DFT results

crystal, symmetry, functional, "electrons per atom (filled shells, Pb 6s)", "band centre from the valence band top (filled shells, Pb 6s) [eV]", "electrons per atom (filled shells, Pb 6p)", "electrons per atom (filled shells, Mn 3d)", "band centre from the valence band top (filled shells, Mn 3d) [eV]", "electrons per atom (filled shells, Cl 3p)"
NaPbMnCl6, C2, r²SCAN+U+rVV10, 1.9, -6.11, 1.2, 5.0, -3.85, 5.5